Computed values

compound & symmetry & system & functional & remark & result \\
\hline
Tl3 Y5 & #193 & - & DFT (r2SCAN) & - & density 7.49 g/cm³; energy above the convex hull of competing phases 10 meV/atom; cohesive energy 3.82 eV/atom; total density of states (TDOS) at EF 1.08 per eV per atom \\
Ru2VGa & Fm-3m & - & DFT (r2SCAN) & - & magnetization M 0.00 μB/atom \\
Au1 In3 P2 Te2 & #115 & - & hybrid DFT (HSE06) & - & calculated band gap Eg 0.15 eV \\
Au3 Dy3 P4 & #220 & - & DFT (r2SCAN) & - & density 9.99 g/cm³; energy above the convex hull of competing phases 244 meV/atom \\
yttrium metaborate (YB₃O₆) & #15 & - & r2SCAN+rVV10 & - & magnetization M 0.00 μB/atom \\
MoBe16Sn7Ge8As32 & P-4 & - & HSEsol & the magnetic order is undecided & highest magnetic moment on any atom 1.35 μB; saturation magnetization 0.02 T \\
β-germanium nitride & #176 & - & DFT (r2SCAN) & - & magnetization M 0.00 μB/atom \\
Ag2 Al7 Bi1 Ga2 S16 & #5 & - & DFT (r2SCAN) & - & clamped-ion permittivity ε∞ computed with the r2SCAN functional 5.22 \\
Ga6 Nb1 Zr1 & #123 & - & DFT (r2SCAN) & - & density 7.63 g/cm³; energy above the convex hull of competing phases 4 meV/atom; cohesive energy 4.07 eV/atom; total density of states (TDOS) at EF 0.17 per eV per atom \\
Ge1 Ta2 & #139 & (110) slab & the study of adsorption in HSE06 (starting from r2SCAN's structures) & - & energy of oxygen adsorption with the Heyd–Scuseria–Ernzerhof (HSE06) functional -2.061 eV \\
Pt1 Sb1 Te1 & #198 & (210) slab & r2SCAN+rVV10 & - & surface energy 0.76 J/m2 \\
Hf3 Rh4 & #148 & - & DFT (r2SCAN) & - & magnetization M 0.00 μB/atom \\